| Crystal | Case | Functional | Remark | Solute-induced increase in specific grain boundary resistance [fΩ m²] | Specific resistance [fΩ m²] | Electron reflection coefficient R (mean), (1 -4 1) side incidence [%] | Electron reflection coefficient R (mean), (-11 -4 5) side incidence [%] | Area-normalized Landauer conductance [×10¹⁵ S/m²] |
|---|---|---|---|---|---|---|---|---|
| interstitial C at the asymmetric 35.4° grain boundary (1 -4 1)/(-11 -4 5) (Σ27) in bcc W | site ranked 55 of 77 from the most stable by a learned potential, 0.78 solute atoms per nm² | PBEsol + Landauer transport | the same calculation in r2SCAN missed its lab check on pure metals' clean boundaries; may depend on the cell's size | 0.061 | 1.43 | 57.6 | 56.8 | 0.4015 |